Calculated properties

a-In–Ga–Zn–O with cation ratio In:Ga:Zn = 3:2:1, O atom (neighbours Ga at 1.93 Å (which has 4 O), In at 2.04 Å (4 O), In at 2.22 Å (5 O), Zn at 2.23 Å (5 O); 2.28 Å from the defect) at an O vacancy holding one H (charge -1; as H on metal; the missing O was bonded to 1 In, 2 Ga and 1 Zn; nearest metals Ga at 1.8 Å, Ga at 2.2 Å, In at 2.5 Å, Ga at 3.0 Å and Zn at 3.2 Å)
functional: r2SCAN ΔSCF
remark: not checked against measurements; a learned potential made the glass; it may ionize in a larger cell; metals trap two of the electrons, and in HSE06 such forms are almost never as stable as charge +1; includes a lasting rearrangement of the glass; without the cell's charged background, about 0.2 eV higher per unit of positive charge
O 1s BE shift vs. mean O BE of the defect-free film: -0.47 eV

zircon (ZrSiO₄), phosphorus–phosphorus defect pair (P_Si–P_Si), charge 0, Cs symmetry, atom: the defect's P with the shorter distance to its nearest O, with 4 O as neighbours
functional: r2SCAN meta-GGA
remark: the structure may be metastable in r2SCAN
largest wavenumber from the one-atom partial Hessian (rest of the lattice frozen): 798 cm-1
Einstein wavenumber along the intermediate principal axis (all other atoms fixed): 719 cm-1
Einstein wavenumber along the softest principal axis (all other atoms fixed): 688 cm-1

antipolar Pbca-Hf₀.₅Zr₀.₅O₂ with 3.12% of the host cations replaced by barium and 1.56% of the oxygen sites left vacant to compensate, polar-phase (001) in-plane lattice, ε_∥ = -1%, this phase in its lowest-energy epitaxial orientation, single quasirandom Zr₁₆Hf₁₅BaO₆₃ supercell
functional: DFT-LDA
remark: not checked against measurements
shortest axis of the pseudocubic unit cell: 4.949 Å
intermediate axis length of the pseudocubic unit cell: 5.073 Å
largest pseudocubic lattice parameter: 5.165 Å

gaseous Ti(CF3)4, name: tetrakis(trifluoromethyl)titanium
functional: ωB97M-V//ωB97X-D3(BJ)
Ti 3d character of the excess-electron orbital in the relaxed anion: 92 %
excess-electron MO fraction outside the free atoms' occupied AO shells (optimized anion): 5 %
root-mean-square radius of the excess electron's orbital at the optimized anion geometry: 1.1 Å